Computed values

Within HSE06, hexagonal Rb2UF6 (P-62m, no. 189) is found to have a ΔEf of -3.6 eV per atom.
tetragonal Pb2TiTaO6 (P4/mmm, no. 123) was studied in PBEsol, where its ΔEf equals -2.3 eV per atom.